compound & space group & method & remark & V/N [Å³ per atom] \\
\hline
Ni$_3$PtFe$_2$Mn$_4$ & P4mm, no. 99 & r²SCAN & doubtful: it relaxed to a cell whose proportions differ from the given one's by over 8% & 13.0 \\
arsenopyrite-type RhP$_2$ & P2$_1$/c, no. 14 & HSE & - & 14.7 \\
In$_2$K$_3$Br$_5$ & I4/mmm, no. 139 & GGA-PBEsol & - & 34.6 \\
ordered Sc$_2$Zn$_3$Si$_{0.5}$Ge$_{0.5}$ & Fmm2, no. 42 & r²SCAN & - & 16.9 \\
Zn$_3$Y$_3$InMg$_2$ & Amm2, no. 38 & GGA-PBEsol & - & 21.7 \\
La5YBi2Te4 & C2 & r²SCAN & - & 34.3 \\
BaGe$_3$Te$_4$ & Pm, no. 6 & PET-OMat-S (machine-learned potential) & - & 32.6 \\
Ti4W4Co4Ni3Pt & Immm & r²SCAN & - & 13.2 \\
Ni$_4$Pd$_4$Rh & I4/mmm, no. 139 & PET-OMat-S (machine-learned potential) & - & 13.3 \\
Hf$_2$N$_2$O & I4/mmm, no. 139 & GGA-PBEsol & doubtful: it relaxed to a cell whose proportions differ from the given one's by over 8% & 17.0 \\
ordered In$_{0.2}$Al$_{0.8}$Sb & I$\bar{4}$m2, no. 119 & PET-MAD-S 1.6 (machine-learned potential) & - & 30.6 \\
MoScO$_2$ & R$\bar{3}$m, no. 166 & GGA-PBEsol & - & 12.4 \\